DFT results

[HSE06 on r2SCAN geometries] a-InGaZnO4 at a low density of 5.24 g/cm³, O atom (bonded to 1 In, 1 Ga and 2 Zn; 1.93 Å from the defect) at an O vacancy (charge +2; the missing O was bonded to 1 Ga and 3 Zn; nearest metals Zn at 1.8 Å, Ga at 2.0 Å, Zn at 2.8 Å, Zn at 2.8 Å and In at 3.5 Å) (remark: such values missed their lab check; a learned potential made the glass; includes a lasting rearrangement of the glass): NQCC C_Q for ¹⁷O = 4.50 MHz
[r2SCAN+rVV10] clean ruthenium (0001) surface, reaction Ru(tmm)(CO)3 → Ru(tmm)(CO)3* (between the inhibitors; Ru(tmm)(CO)3 = tricarbonyl(trimethylenemethane)ruthenium) at a full inhibitor layer of acetylacetone (enol) (bound by Hacac → C5H7O2* + ½ H2; 2.5 per nm²), less one molecule per cell,, 1.57 nm² cell (remark: not checked against measurements; the top may be a constrained point on the way into the layer): apparent activation energy relative to the separated reactants = -0.68 eV, activation barrier relative to the adsorbed state = 0.12 eV
[r2SCAN+rVV10] a free-standing (111) film of 5 cation layers cut from polar orthorhombic (Pca21) HfO2, polar axis c, 1×2 cell, with 3 × (OH⁻ added on the positive face and H⁺ added on the negative face) per 90 Å² cell (remark: the same calculation in HSE06 missed its lab check; sensitive to the arrangement of H; the k-mesh can miss a band edge): depth of the bulk valence band maximum below the vacuum level of the positive polar face = 6.64 eV, ionisation potential from the bulk valence band maximum at the negatively polarised face = 5.79 eV
[r2SCAN+rVV10] otherwise H-covered Si(110), band of the antisymmetric Si-H stretch of SiH3 bonded to Si (one mode per cell) at the reacting site after the step Si2H6(g) → Si2H5* + H* (at two bonded surface atoms (bare Ge and bare Ge)), 1.3 nm² cell (remark: not checked against measurements; this method's intensities are noisy on Si and Ge, and weak ones by twofold or more; the product may have lower forms): IR intensity per cell with the field normal to the surface = 2.6 km/mol
[PBE0-D3(BJ)//ωB97X-D3(BJ)] gaseous CoI(CO)⁺, quartet, cation of: carbonyliodocobalt (remark: the doublet is spin-contaminated, so the true gap may differ much; a ground state's spin is unsure): electronic energy difference E(doublet) − E(quartet) = 0.42 eV
[r²SCAN] a-InZnO (In:Zn = 1:1), O atom (bonded to 4 Zn; 1.81 Å from the defect) at an O vacancy holding two H (charge +2; as one H on metal and a hydroxyl; the missing O was bonded to 3 In and 1 Zn; nearest metals Zn at 1.9 Å, In at 2.2 Å, In at 2.2 Å, In at 2.7 Å and Zn at 3.3 Å) (remark: such values missed their lab check; a learned potential made the glass; the structure isn't a minimum in HSE06): NQCC C_Q for ¹⁷O = 2.12 MHz, η (EFG) = 0.23
[CCSD(T)//ωB97X-D3(BJ)] gaseous ReO3Me, name: methyltrioxorhenium (remark: not checked against measurements): adiabatic ionization energy (rearranged cation) = 10.32 eV, vertical electron affinity = 0.79 eV, adiabatic electron affinity = 1.29 eV, vertical detachment energy (VDE) of the anion = 1.57 eV
[ωB97X-D3(BJ)] gas-phase TaF5 + Al(CH3)3 ligand-exchange product complex before dissociation into Ta(CH3)F4 and Al(CH3)2F, singlet: ΔS with respect to the free reactants at 298 K and 1 bar = -165.7 J/(mol K), F–Al distance for the extra bond between the two reactants = 1.85 Å, F-Al Mayer bond order (extra bond between the reactants) = 0.53, Hirshfeld charge of the first reactant fragment = -0.03 e
[ωB97M(2)//PBE0-D3(BJ)] the gas-phase reaction Cu(hfac)2(C2H4) → Cu(hfac)2 + C2H4, hfac: hexafluoroacetylacetonato (remark: this method missed its lab check; a ligand is only loosely held): enthalpy of bond dissociation at 298 K = 26.7 kJ/mol
[HISS] Cl_i in a-Ga-Zn-O (Ga:Zn = 5:1), at a site where it rests at charge -1 as a chloride ion, with Cl bonded to Ga at 2.34 Å, Ga at 2.42 Å, Fermi level at the conduction band minimum, against ½Cl2 (remark: a learned potential made the glass; not checked against measurements; one site in one model): E_form, charge state -1 = -1.56 eV
[LAK with a full core hole on r2SCAN geometries] amorphous In-Ga-Zn-O (In:Ga:Zn = 3:1:2), mean spectrum of 8 random O atoms, defect-free, quenched sample 2, 1 eV broadening, energy scale calibrated to ZnO's measured peak (remark: not checked against measurements; a learned potential made the glass): O K-edge σ_abs at peak 1 of 2 = 0.96 Mb, O K-edge XAS peak cross-section (peak 2 of 2) = 0.79 Mb
[r²SCAN] amorphous Ga-Zn oxide (Ga:Zn = 1:1), O atom (bonded to 1 Ga and 3 Zn; 3.46 Å from the defect) at an O vacancy holding one H (charge -1; as H on metal; the missing O was bonded to 1 Ga and 3 Zn; nearest metals Ga at 1.5 Å, Zn at 1.7 Å, Zn at 1.8 Å, Zn at 2.0 Å and Ga at 3.3 Å) (remark: such values missed their lab check; a learned potential made the glass; metals trap two of the electrons, and in HSE06 such forms are almost never as stable as charge +1): NQCC C_Q for ¹⁷O = -3.04 MHz, η (EFG) = 0.79
[PBEsol ΔSCF on HSE06 geometries] Si4O5N2 on (001)-oriented Si, O atom (bonded to 2 Si at 1.61 to 1.62 Å with an angle of 148°; 3.0 Å from the defect's centre; 2.6 Å into the amorphous Si4O5N2 from the interface) at an N dangling bond (backed by two Si) with S in place of the N (charge 0; 4.8 Å into the amorphous Si4O5N2 from the interface) in a stack (remark: atoms' shifts narrowly missed their lab check; one small model of the interface): O 1s chemical shift from the average binding energy in the bulk-like region of the amorphous Si4O5N2 in the absence of the defect = -0.25 eV, initial-state contribution to the O 1s core-level shift relative to the mean line position inside defect-free amorphous Si4O5N2 = -0.03 eV, O 1s CLS, screening part (ref. mean line inside defect-free a-Si4O5N2) = -0.22 eV
[r2SCAN+rVV10] w-Al0.75Sc0.25N:Y with Y at 8.33% of cation sites, (0001) film at -1% biaxial strain, one quasi-random Al32Sc12Y4N48 cell, uniform polarization reversal through the layered hexagonal structure (remark: not checked against measurements): ferroelectric switching barrier = 343.6 meV per formula unit, energy of the switched state relative to the initial state, with the dopant sites unchanged = 14.9 meV per formula unit
[LDA] Ruddlesden-Popper Sr4Ti3O10, (001) film clamped to the lattice of SrRuO3, space group Cmce, the ideal Ruddlesden-Popper cell's axes a ≤ b (remark: not checked against measurements; its symmetry isn't settled): cell parameter a = 3.864 Å, b-axis length = 3.864 Å, c-axis lattice constant = 27.695 Å, volume per formula unit = 206.77 Å³, average cation–anion–cation bond angle between linked octahedra = 176.5 degrees
[PBEsol ΔSCF on r2SCAN+rVV10 geometries] hydroxylated α-cristobalite SiO2(101) (single silanols, 4.9 OH/nm²), Mo atom (in Cl3H2MoN; bonded to N and 3 Cl, and to O of the surface) of the adsorbed product of the step O-MoCl4* + NH3 → O-MoCl3(NH2)* + HCl (earlier: MoCl5 binds at O-H and loses Cl as HCl), coverage 0.61 per nm² (remark: not checked against measurements; the product may have lower forms; about the mean of a spin-split line; functionals disagree widely; less sure for a transition metal in a compound): core-level Mo 3d5/2 binding-energy shift (relative to Mo bonded to 6 C in gaseous hexacarbonylmolybdenum) = 2.81 eV
[r2SCAN-D4//ωB97X-D3(BJ)] the gas-phase dissociation SnFI → SnF + I (remark: not checked against measurements): bond cleavage energy at 0 K = 2.86 eV
[ωB97M-V/SMD//B3LYP-D4] breaking of the Ga-As bond in a cluster model of GaAs, Ga(OH)2(H2O)-AsH2, on reaction with H3PO4 in the aqueous phase, 1 further explicit water, etchant at 1 mol/L, a path on which the metal first binds the new group (remark: this method missed its lab check; includes the metal's uptake of water; the metal may hold too few waters): G(TS1) − G(separated reactants) for Ga–O formation at 25 °C = 10.8 kJ/mol, free-energy difference at 25 °C (first intermediate, with the bond intact and a non-water entering group attached to the metal, minus separated reactants) = -37.1 kJ/mol, free energy of the second transition state (2 hydrogen transfers) with respect to the isolated reactants at 25 °C = 30.2 kJ/mol, relative free energy of the bond-intact second intermediate bearing a new non-aqua ligand on the metal (25 °C, sum of isolated reactants set to zero) = -1.1 kJ/mol, relative Gibbs energy of the post-reaction complex (25 °C, separated reactants as zero) = -26.5 kJ/mol
[PBEsol on r2SCAN geometries] tungsten disilicide (WSi2) in I4/mmm, glide by [100] on the (011) slip plane, between atomic planes 0.98 Å apart (remark: not checked against measurements): unstable SFE with out-of-plane relaxation only = 2174 mJ/m²
[HSE06 on r2SCAN+rVV10 geometries] wurtzite GaN with Sc on 25% of the cation sites, (0001) film at -2% biaxial strain, one quasi-random Ga36Sc12N48 cell, uniform polarization reversal through the layered hexagonal structure (remark: not checked against measurements): ferroelectric switching barrier = 507.3 meV per formula unit
[B2GP-PLYP-D3(BJ)//ωB97X-D3(BJ)] the gas-phase dissociative ionization e⁻ + CoCl2(AsH3) → CoCl(AsH3)⁺ + Cl + 2 e⁻ (remark: not checked against measurements): thermodynamic threshold (T = 0 K) = 11.02 eV
[scalar-relativistic PBE0] isolated neutral B–Y atom pair, lowest electronic state found, relative to the separate atoms (remark: not checked against measurements): E_int at R = 1.5 Å = 2.484 eV, E_int at R = 1.6 Å = 0.906 eV, E_int at R = 1.8 Å = -0.885 eV, E_int at R = 2 Å = -2.233 eV
[ωB97M-V/SMD//B3LYP-D4] HF-promoted aqueous hydrolysis of SiCl2(OH)-Cl at the Si-Cl bond, 3 further explicit waters, etchant at 1 mol/L, associative path (remark: this method missed its lab check): ΔE_elec of the product complex vs. separated reactants = -76.0 kJ/mol
[r2SCAN with semicore states] amorphous In-Ga-Zn-O (In:Ga:Zn = 1:3:6), Zn atom (bonded to 4 O at 1.93 to 2.04 Å), defect-free, quenched sample 1 (remark: such values missed their lab check; a learned potential made the glass): zinc-67 quadrupolar coupling C_Q = -16.9 MHz